Calculated properties

| compound | space group | system | functional | D(E) averaged from about 0.2 eV below to about 0.2 eV above E_F [states/eV per atom] |
|---|---|---|---|---|
| cubic Ta1 Zn2 | Fd-3m | on the lattice of MgZn2 | r²SCAN | 0.427 |
| ZrVSi2 | Pmc21 | on the lattice of ZrTiSi2 | GGA-PBEsol | 0.701 |